Q: What does BEEF-vdW give for the Mg3RhCu2(10-10) surface (P-3m1) (15.2 Å thick film)?
A: The density of states within about 0.2 eV of the Fermi level is 0.405 states/eV per atom.

Q: What does PBEsol+SOC give for the (100) surface of PrCoGe (P4/nmm) (4.1 Å film)?
A: The density of states within about 0.2 eV of the Fermi level is 2.635 states/eV per atom, the largest spin moment on one atom is 1.958 μB and the largest orbital moment on one atom, in size is 1.473 μB.

Q: What does hybrid DFT (HSE06) give for the Pt4Cu3Al3(11-20) surface (P3m1) (8.3 Å thick film)?
A: The density of states within about 0.2 eV of the Fermi level is 0.245 states/eV per atom.

Task: estimate the DFT-LDA result for the Ag8In2Sn(110) surface (C2/m) (8.1 Å thick film).
Answer: density of states within about 0.2 eV of the Fermi level 0.349 states/eV per atom